DFT results

Formula	System	Method	Remark	Integrated s spin density within the atom's PAW sphere [electrons]	l = 1 projected spin population in the atom's PAW augmentation sphere [electrons]	on-site d spin population (PAW sphere) [electrons]
amorphous InGaZnO4	Ga atom (neighbours O at 1.79, 1.83, 1.85 and 1.89 Å; nearest metal Ga at 2.90 Å; 4.58 Å from the defect) at an O vacancy holding one H (charge 0; as H on metal; the missing O was bonded to 1 Ga and 2 Zn; nearest metals Zn at 1.8 Å, Ga at 1.9 Å, Zn at 2.0 Å, Zn at 2.7 Å and Zn at 3.3 Å)	LAK on r2SCAN geometries	a learned potential made the glass; it may ionize in a larger cell; this form is never the stable one in HSE06	0.007	0.005	0.001